Calculated properties

r2SCAN predicts that in-plane Ti diffusion in the Σ5 (210)/[001] symmetric tilt GB of BCC W (remark: this method missed its lab check; may depend on the cell's width) has an Em(Ti_W–V_W) along [001] of 2.77 eV and an Em of the Ti interstitial/interstitialcy along [1-20] of 2.48 eV.